{"formula": "amorphous Al2O3 with 7.2 OH per nm²", "case": "reaction [C3H4F3S]* + MoCl5 → Cl* + [C3H4F3S]MoCl4 at a full inhibitor layer of CF3C2H4SH (bound by CF3C2H4SH + OH* → C3H4SF3* + H2O; 2.7 per nm²), 1.11 nm² cell, gas at 10 Pa", "xc": "transition-state theory on rev-vdW-DF2//r²SCAN+rVV10", "remark": "not checked against measurements; no saddle was found; one patch of a glass that a learned potential made; the products lie above the transition state; the slab has a lower form; with estimated vibrations", "lg of the reactive collision probability at the surface at 400 °C": 0.0}